First-principles data

[DFT (r2SCAN)] amorphous mixed oxide of indium, gallium and zinc in the atomic proportions 1:3:6, O atom (bonded to 1 In and 3 Zn; 2.59 Å from the defect) at an O vacancy holding one H (charge -1; as H on metal; the missing O was bonded to 1 Ga and 3 Zn; nearest metals Zn at 1.7 Å, Ga at 1.8 Å, Zn at 2.1 Å, Zn at 2.1 Å and Ga at 3.4 Å) (remark: such values missed their lab check; a learned potential made the glass; it may ionize in a larger cell; metals trap two of the electrons, and in HSE06 such forms are almost never as stable as charge +1): C_Q (e²qQ/h) of ¹⁷O = 2.97 MHz, η (EFG) = 0.47
[DFT (r2SCAN)] Ir (Fm-3m), Ar migration by the interstitial mechanism, at the highest saddle for diffusion in three dimensions, Ar next to 4 Ir, host Ir displaced off the lattice sites: lower vibrational energy ħω of Ar perpendicular to the migration path (host atoms fixed) = 35 meV, energy ħω of the higher of the two Ar modes transverse to the diffusion path (frozen lattice) = 52 meV
[DFT (r2SCAN)] an extra Ni atom in amorphous Y2O3, Fermi level at mid-gap (remark: not checked against measurements; a learned potential made the glass): stable charge state q = 1 e
[r²SCAN on r²SCAN+rVV10 geometries] bare CoSi2(111), ending in a Si-Co-Si trilayer, surface Si atom (bonded to 3 Co and 3 Si, and to O of the adsorbate; 0.1 Å below the adsorbate-free surface's top heavy atom) beside intact adsorbed tBuOH, coverage 0.91 per nm²: Bader charge on Si in the ground state = 0.89 e, Q_Bader of Si (final state, incl. core-hole charge) = 0.07 e
[DFT (r2SCAN)] cubic silicon carbide (F-43m, #216), [221] tensile deformation with full transverse and shear relaxation: true tensile stress σ at ε = 15% = 49.1 GPa, true tensile stress σ at ε = 17.5% = 49.4 GPa, true tensile stress σ at ε = 18.1% = 49.2 GPa, true tensile stress σ at ε = 18.8% = 48.2 GPa, true tensile stress σ at ε = 20% = 45.8 GPa
[DFT (r2SCAN)] Sn atom dissolved interstitially in amorphous ZrO2, in charge state +4, mean value across supercells (remark: not checked against measurements; a learned potential made the glass; a saddle is unconfirmed; a lower path may be missing): Em (10 Å, from lowest-energy site) = 4.64 eV
[r²SCAN on HSE06 geometries] diamond cubic Si (Fd-3m), Sn on Si's site next to interstitial Cr, charge +1, spin 5/2, about C2v symmetry, nucleus: Cr with 9 Si at 2.48 to 2.78 Å and 1 Sn at 2.84 Å, part of the defect and with the most spin: integrated spin magnetization in the atom's Voronoi volume = 3.767 electrons
[LAK on r²SCAN geometries] amorphous mixed oxide of indium, gallium and zinc in the atomic proportions 2:1:3, Ga atom (bonded to 4 O; 2.49 Å from the defect) at an O vacancy holding one H (charge -1; as H on metal; the missing O was bonded to 2 In and 2 Zn; nearest metals Zn at 1.7 Å, In at 1.8 Å, Zn at 2.0 Å, In at 2.4 Å and In at 3.5 Å) (remark: such values missed their lab check; a learned potential made the glass; it may ionize in a larger cell; metals trap two of the electrons, and in HSE06 such forms are almost never as stable as charge +1): ⁷¹Ga C_Q = 20.2 MHz